Simulation summary

When monoclinic barium palladium phosphide Ba5PdP (P21/m) is calculated with r2SCAN+rVV10, the heat of formation is -0.59 eV/atom.

We ran r2SCAN+rVV10 on orthorhombic barium gallium telluride BaGa4Te7 (Pmn21) and found that its heat of formation is -0.68 eV/atom.